{"formula": "rhombohedral LaAlO3", "sg": "R-3c", "case": "B on O's site, with the pure elements as reservoirs", "xc": "r2SCAN with HSE06 band edges", "remark": "an unsure finite-size correction; not checked against measurements", "formation energy with Fermi level in mid gap [eV]": 7.11, "most stable charge with Fermi level in mid gap [e]": 5}
{"formula": "lead zirconium oxide PbZrO3", "sg": "Pbam", "case": "Cr replacing Pb, Wyckoff site 4g, coordinated by 4 O atoms, average bond length 2.50 Å, chemical potentials set to those of the pure elements", "xc": "rev-vdW-DF2 with HSE06 band edges", "remark": "not checked against measurements", "formation energy with Fermi level in mid gap [eV]": 0.05, "most stable charge with Fermi level in mid gap [e]": 1}
{"formula": "ordered PbZr0.5Ti0.5O3", "sg": "R3m", "case": "Ir replacing Ti, atoms exchanged with reservoirs of the pure elements", "xc": "r2SCAN with HSE06 band edges", "remark": "not checked against measurements", "formation energy with Fermi level in mid gap [eV]": 7.98, "most stable charge with Fermi level in mid gap [e]": -1}
{"formula": "hexagonal MoTe2", "case": "K replacing Mo, atoms exchanged with reservoirs of the pure elements", "xc": "r2SCAN+rVV10 with HSE06 band edges", "remark": "not checked against measurements", "formation energy with Fermi level in mid gap [eV]": 3.83, "most stable charge with Fermi level in mid gap [e]": -1}
{"formula": "AlSb", "sg": "F-43m", "case": "Pd on Al's site, with the pure elements as reservoirs", "xc": "rev-vdW-DF2 with HSE06 band edges", "remark": "not checked against measurements", "formation energy with Fermi level in mid gap [eV]": 1.41, "most stable charge with Fermi level in mid gap [e]": -1}
{"formula": "ordered AlSb0.125As0.875", "sg": "F-43m", "case": "Ag replacing Al, ordered alloy, 16e, As×4 at 2.48 Å on average, atoms exchanged with elemental reservoirs", "xc": "r2SCAN with HSE06 band edges + a polaron self-interaction correction", "remark": "not checked against measurements", "formation energy with Fermi level in mid gap [eV]": 2.65, "most stable charge with Fermi level in mid gap [e]": -1}
{"formula": "Al7BN8", "sg": "Cm", "case": "Co replacing Al, ordered alloy, Wyckoff position 4b coordinated by 4 N atoms at 1.90 Å on average, using elemental reservoirs", "xc": "HSE06", "remark": "a hybrid suits this metal reservoir poorly; not checked against measurements", "formation energy with Fermi level in mid gap [eV]": 3.15, "most stable charge with Fermi level in mid gap [e]": -1, "formation energy with Fermi level at valence band top (charge +3) [eV]": 1.25, "formation energy with Fermi level at valence band top (charge +2) [eV]": 1.71, "formation energy with Fermi level at valence band top (charge 0) [eV]": 3.73, "formation energy with Fermi level at valence band top (charge -1) [eV]": 5.68}
{"formula": "gamma-InSe", "case": "Pt interstitial, atoms exchanged with reservoirs of the pure elements", "xc": "HSE06", "remark": "a lower state may be missing; a hybrid suits this metal reservoir poorly; not checked against measurements", "formation energy with Fermi level in mid gap [eV]": 0.24, "most stable charge with Fermi level in mid gap [e]": 0.00, "formation energy with Fermi level at valence band top (charge 0) [eV]": 0.24}
{"formula": "ordered Mg0.25Zn0.75Se", "sg": "P-43m", "case": "Li replacing Zn, atomically ordered alloy, each species in equilibrium with its pure elemental phase", "xc": "rev-vdW-DF2 with HSE06 band edges", "remark": "not checked against measurements", "formation energy with Fermi level in mid gap [eV]": -0.37, "most stable charge with Fermi level in mid gap [e]": -1}
{"formula": "HfSiO4", "sg": "I41/amd", "case": "Cd on Hf's site, with the pure elements as reservoirs", "xc": "rev-vdW-DF2 with HSE06 band edges", "remark": "not checked against measurements", "formation energy with Fermi level in mid gap [eV]": 7.85, "most stable charge with Fermi level in mid gap [e]": -2}
{"formula": "α-As2Te3", "sg": "C2/m", "case": "Pt on As's site, on the 4i site with 6 Te neighbours at a mean 2.87 Å, with the pure elements as reservoirs", "xc": "r2SCAN+rVV10 with HSE06 band edges", "remark": "not checked against measurements", "formation energy with Fermi level in mid gap [eV]": -0.86, "most stable charge with Fermi level in mid gap [e]": 1}
{"formula": "zinc-blende ZnS", "sg": "F-43m", "case": "Sn on S's site, with the pure elements as reservoirs", "xc": "rev-vdW-DF2 with HSE06 band edges", "remark": "not checked against measurements", "formation energy with Fermi level in mid gap [eV]": 4.69, "most stable charge with Fermi level in mid gap [e]": 0.00}
{"formula": "luzonite-type Ga0.75Al0.25As", "case": "Nb replacing Al, atomically ordered alloy, each species in equilibrium with its pure elemental phase", "xc": "r2SCAN with HSE06 band edges", "remark": "not checked against measurements", "formation energy with Fermi level in mid gap [eV]": 2.02, "most stable charge with Fermi level in mid gap [e]": 0.00}
{"formula": "ordered Mg0.5Zn0.5O", "sg": "Pmc21", "case": "Nb replacing Zn, atomically ordered alloy, each species in equilibrium with its pure elemental phase", "xc": "rev-vdW-DF2 with HSE06 band edges", "remark": "an unsure finite-size correction; not checked against measurements", "formation energy with Fermi level in mid gap [eV]": -2.20, "most stable charge with Fermi level in mid gap [e]": 3}
{"formula": "ordered In0.25Al0.75As", "sg": "P-43m", "case": "Si interstitial, atomically ordered alloy, each species in equilibrium with its pure elemental phase", "xc": "r2SCAN with HSE06 band edges", "remark": "a lower state may be missing; not checked against measurements", "formation energy with Fermi level in mid gap [eV]": 3.91, "most stable charge with Fermi level in mid gap [e]": 0.00}
{"formula": "In3AlAs4", "sg": "P-43m", "case": "Pd on In's site, an ordered alloy, with the pure elements as reservoirs", "xc": "HSE06", "remark": "a hybrid suits this metal reservoir poorly; not checked against measurements", "formation energy with Fermi level in mid gap [eV]": 1.66, "most stable charge with Fermi level in mid gap [e]": 0.00, "formation energy with Fermi level at valence band top (charge +1) [eV]": 1.55, "formation energy with Fermi level at valence band top (charge 0) [eV]": 1.66, "formation energy with Fermi level at valence band top (charge -1) [eV]": 2.18}
{"formula": "α-AlF3", "sg": "R-3c", "case": "Se replacing F, atoms exchanged with reservoirs of the pure elements", "xc": "rev-vdW-DF2 with HSE06 band edges", "remark": "not checked against measurements", "formation energy with Fermi level in mid gap [eV]": 7.68, "most stable charge with Fermi level in mid gap [e]": 0.00}
{"formula": "1T-HfS2", "sg": "P-3m1", "case": "Ti replacing Hf, atoms exchanged with reservoirs of the pure elements", "xc": "HSE06", "remark": "a hybrid suits this metal reservoir poorly; not checked against measurements", "formation energy with Fermi level in mid gap [eV]": 0.97, "most stable charge with Fermi level in mid gap [e]": 0.00, "formation energy with Fermi level at valence band top (charge 0) [eV]": 0.97, "formation energy with Fermi level at valence band top (charge -1) [eV]": 2.36}
{"formula": "orthorhombic Sb2Se3", "case": "Pd interstitial, atoms exchanged with reservoirs of the pure elements", "xc": "r2SCAN+rVV10 with HSE06 band edges", "remark": "a lower state may be missing; not checked against measurements", "formation energy with Fermi level in mid gap [eV]": 0.41, "most stable charge with Fermi level in mid gap [e]": 0.00}
{"formula": "ordered In0.5Al0.5P", "sg": "P-4m2", "case": "Cd replacing In, atoms exchanged with reservoirs of the pure elements", "xc": "rev-vdW-DF2 with HSE06 band edges", "remark": "not checked against measurements", "formation energy with Fermi level in mid gap [eV]": 0.43, "most stable charge with Fermi level in mid gap [e]": -1}
{"formula": "ordered Ga0.125Al0.875N", "sg": "Cm", "case": "Bi replacing Al, ordered alloy, Wyckoff position 4b coordinated by 4 N atoms at 1.89 Å on average, using elemental reservoirs", "xc": "rev-vdW-DF2 with HSE06 band edges", "remark": "not checked against measurements", "formation energy with Fermi level in mid gap [eV]": 7.36, "most stable charge with Fermi level in mid gap [e]": 0.00}
{"formula": "ordered ZnSe0.25S0.75", "sg": "P-43m", "case": "Mn replacing Zn, atomically ordered alloy, each species in equilibrium with its pure elemental phase", "xc": "HSE06", "remark": "a hybrid suits this metal reservoir poorly; not checked against measurements", "formation energy with Fermi level in mid gap [eV]": -0.82, "most stable charge with Fermi level in mid gap [e]": 0.00, "formation energy with Fermi level at valence band top (charge 0) [eV]": -0.82}
{"formula": "rhombohedral Bi2Se3", "sg": "R-3m", "case": "interstitial K, with the pure elements as reservoirs", "xc": "HSE06", "remark": "a lower state may be missing; not checked against measurements", "formation energy with Fermi level in mid gap [eV]": -0.95, "most stable charge with Fermi level in mid gap [e]": 1, "formation energy with Fermi level at valence band top (charge +1) [eV]": -1.37}
{"formula": "normal spinel MgAl2O4", "case": "Mn interstitial, atoms exchanged with reservoirs of the pure elements", "xc": "HSE06", "remark": "a lower state may be missing; a hybrid suits this metal reservoir poorly; not checked against measurements", "formation energy with Fermi level in mid gap [eV]": 3.00, "most stable charge with Fermi level in mid gap [e]": 2, "formation energy with Fermi level at valence band top (charge +4) [eV]": -7.00, "formation energy with Fermi level at valence band top (charge +3) [eV]": -6.14, "formation energy with Fermi level at valence band top (charge +2) [eV]": -4.18, "formation energy with Fermi level at valence band top (charge +1) [eV]": 1.36}